- intermetallic NiCu3 (Cmmm, No. 65), +2.4% biaxial strain in the (100) plane, other dimensions held: PBEsol average distance from each atom to its closest neighbor 2.508 angstrom, minimum distance from Cu to its nearest neighbors 2.508 angstrom, first-shell Cu bond distance (max.) 2.573 angstrom
- ZrOTe (I-4m2, No. 119): PBE (remark: doubtful: it includes the strain energy of another functional's geometry) enthalpy of formation -1.11 eV atom⁻¹
- In3GaAl2N6 (P3m1), -1.2% biaxial strain in the (11-20) plane: HSE06@PBE calculated band gap 1.70 eV
- lithium nickel titanium oxide (Li2Ni2TiO5) (C2, No. 5): PBE+U unit-cell edge length a 5.159 angstrom, lattice constant b 14.54 angstrom, c-axis length 5.190 angstrom, lattice angle β of the conventional cell 111.5 deg
- beta-Nb2N (P-31m), -2.4% biaxial strain in the (0001) plane: PBEsol calculated band gap 0.00 eV; vs experiment: unstrained Nb2N (phase not stated): band gap 0 eV (a metal, no gap)
- ordered W0.25Mo0.75Ru3 (Pmm2, No. 25): PBEsol unit-cell edge length a 4.314 angstrom, lattice constant b 5.440 angstrom, c-axis length 9.414 angstrom, density 12.66 g/cm^3, average distance from each atom to its closest neighbor 2.666 angstrom, minimum distance from W to its nearest neighbors 2.673 angstrom
- 21R-carborundum, +2% biaxial strain in the (0001) plane: PBEsol reciprocal of the direction-averaged inverse hole effective mass 0.505 m₀, elastic strain energy 14.61 meV atom⁻¹, average in-plane normal stress (+ tensile, − compressive) 10.95 GPa; vs experiment: unstrained SiC (4H, P63mc): hole mass 1 m_e (density-of-states)
- wurtzite ZnS (P63mc): r²SCAN density 4.129 g/cm^3, average distance from each atom to its closest neighbor 2.334 angstrom, unit-cell edge length a 3.808 angstrom, c-axis length 6.242 angstrom, S-site bond length averaged over the 4 nearest neighbours 2.335 angstrom; vs experiment: density 4.09 g/cm³ (wurtzite 2H, X-ray density), a = 3.82, c = 6.26 Å (wurtzite 2H, synthetic)